r2SCAN+U gives the cesium iron fluoride CsFeF₄ [Pmma] an occupation n_5p per Cs atom of 6.0, a mean energy of the filled cesium 5p states measured from the valence band edge of -4.98 eV, an occupation n_3d per Fe atom of 5.5, a mean energy of the filled iron 3d states measured from the valence band edge of -5.15 eV, an occupation n_2p per F atom of 5.7 and a mean energy of the filled fluorine 2p states measured from the valence band edge of -2.16 eV. r2SCAN predicts that Y3Fe6Co2Ni [R-3m] has an occupation n_3d per Ni atom of 8.8 and an occupied Ni 3d band center relative to the Fermi level of -2.48 eV.